Task: estimate the r²SCAN result for hexagonal Hf6GaBi2 intermetallic (P-62m).
Answer: heat of formation -0.33 eV per atom